First-principles data

Task: estimate the GGA-PBEsol result for trigonal CdPbSnTe3 (P3m1).
Answer: lowest q = 0 optical phonon frequency ν_opt (minus sign if imaginary) 51.72 cm-1

Task: estimate the SevenNet-0 (machine-learned potential) result for Mg2Hf7O16 (R-3).
Answer: lowest q = 0 optical phonon frequency ν_opt (minus sign if imaginary) 72.15 cm-1

Task: estimate the SevenNet-0 (machine-learned potential) result for tetragonal Ca4O10Ti3 (I4/mmm).
Answer: lowest q = 0 optical phonon frequency ν_opt (minus sign if imaginary) -105.6 cm-1

Q: What does GGA-PBEsol give for tetragonal calcium thioaluminate (I422) (-0.8% uniaxial strain along [100])?
A: The lowest q = 0 optical phonon frequency ν_opt (minus sign if imaginary) is 74.94 cm-1, the mean clamped-ion dielectric constant is 5.294 and the isotropically averaged refractive index n(λ → ∞) is 2.301.

Q: What does r2SCAN+D3(BJ) give for TiPt3S3Se5 (P3m1)?
A: The lowest q = 0 optical phonon frequency ν_opt (minus sign if imaginary) is 19.23 cm-1.

Task: estimate the GGA-PBEsol result for orthorhombic Nb11V (Cmmm).
Answer: lowest q = 0 optical phonon frequency ν_opt (minus sign if imaginary) 105.9 cm-1

Q: What does vdW-DF2 give for monoclinic P2Te3 (C2/m)?
A: The lowest q = 0 optical phonon frequency ν_opt (minus sign if imaginary) is -123.8 cm-1.

Q: What does MACE-MPA-0 (machine-learned potential) give for tetragonal Al4CrFe5 (P4/mmm)?
A: The lowest q = 0 optical phonon frequency ν_opt (minus sign if imaginary) is 98.38 cm-1.

Task: estimate the PET-OMat-S (machine-learned potential) result for monoclinic potassium tetrachloroplumbate(II) (C2/m).
Answer: lowest q = 0 optical phonon frequency ν_opt (minus sign if imaginary) 46.07 cm-1

Q: What does HSE give for cubic Mg2NY6 (Fm-3m)?
A: The lowest q = 0 optical phonon frequency ν_opt (minus sign if imaginary) is -26.71 cm-1.

Task: estimate the MACE-MPA-0 (machine-learned potential) result for Fe7Pd (Pmmm).
Answer: lowest q = 0 optical phonon frequency ν_opt (minus sign if imaginary) 85.80 cm-1

Q: What does HSE give for monoclinic Ag4Bi (C2/m)?
A: The lowest q = 0 optical phonon frequency ν_opt (minus sign if imaginary) is 59.59 cm-1.

Task: estimate the MACE-MPA-0 (machine-learned potential) result for cubic Cu3O12Si4Sr (Im-3).
Answer: lowest q = 0 optical phonon frequency ν_opt (minus sign if imaginary) 151.2 cm-1

Q: What does PET-OMat-S (machine-learned potential) give for tetragonal AlCoRuV (P4mm)?
A: The lowest q = 0 optical phonon frequency ν_opt (minus sign if imaginary) is 171.1 cm-1.

Task: estimate the r²SCAN result for CoAg (P21/m).
Answer: lowest q = 0 optical phonon frequency ν_opt (minus sign if imaginary) 80.62 cm-1

Task: estimate the PET-OMat-S (machine-learned potential) result for Cr2MoAg12 (I4/m).
Answer: lowest q = 0 optical phonon frequency ν_opt (minus sign if imaginary) 79.00 cm-1

Task: estimate the GGA-PBEsol result for monoclinic CaCd2S3 (C2/m).
Answer: lowest q = 0 optical phonon frequency ν_opt (minus sign if imaginary) 67.91 cm-1, mean clamped-ion dielectric constant 7.537 and isotropically averaged refractive index n(λ → ∞) 2.745

Q: What does MACE-MPA-0 (machine-learned potential) give for Sc6CN2 (C2/m)?
A: The lowest q = 0 optical phonon frequency ν_opt (minus sign if imaginary) is 156.1 cm-1.

Q: What does PET-OMat-S (machine-learned potential) give for hexagonal AgAl3CoHf3Pd (P-6)?
A: The lowest q = 0 optical phonon frequency ν_opt (minus sign if imaginary) is 83.11 cm-1.

Task: estimate the GGA-PBEsol result for rhombohedral CdHgSTe (R3m) (-1% biaxial strain in the (0001) plane).
Answer: lowest q = 0 optical phonon frequency ν_opt (minus sign if imaginary) 24.00 cm-1

Q: What does PET-MAD-S 1.6 (machine-learned potential) give for Zn3HfRh8 (P3m1)?
A: The lowest q = 0 optical phonon frequency ν_opt (minus sign if imaginary) is -90.59 cm-1.

Task: estimate the rVV10 result for C2H5N7O4 (P21/c) (at 0.5 GPa).
Answer: lowest q = 0 optical phonon frequency ν_opt (minus sign if imaginary) 44.73 cm-1

Q: What does PET-OMat-S (machine-learned potential) give for tetragonal Al8Ga4La2NiPt (I4/mmm)?
A: The lowest q = 0 optical phonon frequency ν_opt (minus sign if imaginary) is 68.71 cm-1.

Task: estimate the GFN1-xTB (tight binding) result for Nb2Se (P4/nmm) (remark: doubtful: it relaxed to a cell whose proportions differ from the given one's by over 8%).
Answer: lowest q = 0 optical phonon frequency ν_opt (minus sign if imaginary) 50.79 cm-1

Task: estimate the MACE-MPA-0 (machine-learned potential) result for tetragonal AlGa2Hf (P4/mmm).
Answer: lowest q = 0 optical phonon frequency ν_opt (minus sign if imaginary) 101.6 cm-1

Task: estimate the EAM (force field) result for hexagonal Co4FePd (P6/mmm).
Answer: lowest q = 0 optical phonon frequency ν_opt (minus sign if imaginary) -80.83 cm-1

Q: What does GGA-PBEsol give for orthorhombic strontium dichloride (Pnnm) (on the lattice of CaCl2)?
A: The lowest q = 0 optical phonon frequency ν_opt (minus sign if imaginary) is -33.39 cm-1, the mean clamped-ion dielectric constant is 2.972 and the isotropically averaged refractive index n(λ → ∞) is 1.724.
Experiment gives unstrained SrCl2 (Fm-3m) a refractive index of 1.65 (at 589 nm). Experiment gives unstrained SrCl2 (fluorite, Fm-3m) an electronic permittivity of 2.72.

Task: estimate the SevenNet-l3i5 (machine-learned potential) result for trigonal AcAgO6Te (P312).
Answer: lowest q = 0 optical phonon frequency ν_opt (minus sign if imaginary) 91.35 cm-1

Q: What does GGA-PBEsol give for orthorhombic AgMgTe4Zn2 (Ama2)?
A: The lowest q = 0 optical phonon frequency ν_opt (minus sign if imaginary) is 31.57 cm-1.

Task: estimate the MACE-MPA-0 (machine-learned potential) result for monoclinic Mo3NiW2 (Cm).
Answer: lowest q = 0 optical phonon frequency ν_opt (minus sign if imaginary) -70.22 cm-1

Task: estimate the SevenNet-0 (machine-learned potential) result for tetragonal AuNi2Zr5 (P-4m2).
Answer: lowest q = 0 optical phonon frequency ν_opt (minus sign if imaginary) 57.05 cm-1

Task: estimate the WC result for Rb2InBiBr6 (Fm-3m).
Answer: lowest q = 0 optical phonon frequency ν_opt (minus sign if imaginary) -31.98 cm-1